Computed values

perturbation theory (r²SCAN) gives In₃AlSb₄ (I4̄2m, #121) an ε_inf specified in the AMSET settings of 13.3.
perturbation theory (r²SCAN) predicts that CdAlSbSe (Pmn2₁, #31) (temperature: 600, bands: hse06, carriers: holes, doping: 19) has an ε_inf specified in the AMSET settings of 8.2.
perturbation theory (r²SCAN) gives In₄Se₃S (P6₃mc, #186) an ε_inf specified in the AMSET settings of 6.5.
perturbation theory (r²SCAN) predicts that scheelite SrWO4 (I41/a) has an ε_inf specified in the AMSET settings of 3.3.
perturbation theory (r²SCAN) predicts that spinel CuInSnS₄ (Imma, #74) has an ε_inf specified in the AMSET settings of 8.9.
perturbation theory (r²SCAN) gives AgZn₂GaSe₄ (I4̄2m, #121) an ε_inf specified in the AMSET settings of 7.1.
perturbation theory (r²SCAN) predicts that Sr2Cu2ZrS5 (C2/m) has an ε_inf specified in the AMSET settings of 7.8.
perturbation theory (r²SCAN) predicts that Ga₂MoO₆ (P4₂/mnm, #136) (temperature: 900, bands: hse06, carriers: holes, doping: 19) has an ε_inf specified in the AMSET settings of 6.0.
perturbation theory (r²SCAN) predicts that Cd4ZnSe5 (I-4) (temperature: 900, bands: hse06, carriers: electrons, doping: 19) has an ε_inf specified in the AMSET settings of 6.5.
perturbation theory (r²SCAN) predicts that Cd₂TeSe (R3m, #160) has an ε_inf specified in the AMSET settings of 7.2.
perturbation theory (r²SCAN) predicts that Bi₄Ga₂S₉ (P3̄c1, #165) has an ε_inf specified in the AMSET settings of 11.5.
perturbation theory (r²SCAN) predicts that CaFe2O4-type BaLa₂O₄ has an ε_inf specified in the AMSET settings of 4.2.
perturbation theory (r²SCAN) predicts that HgZn₄S₅ (R3m, #160) has an ε_inf specified in the AMSET settings of 6.0.
perturbation theory (r²SCAN) gives SrCaSn (Pnma) (temperature: 300, bands: hse06, carriers: electrons, doping: 19) an ε_inf specified in the AMSET settings of 13.1.
perturbation theory (r²SCAN) predicts that Cu2ZnGeSe2S2 (C2) has an ε_inf specified in the AMSET settings of 9.7.
perturbation theory (r²SCAN) gives Zn5TeSe4 (I-4m2) an ε_inf specified in the AMSET settings of 6.7.